First-principles data

Crystal; Symmetry; Theory; Spin contribution to the Cr magnetic moment [μB]
chromium(III) oxide chloride (CrOCl); Pmmn; PBE+D3; 2.34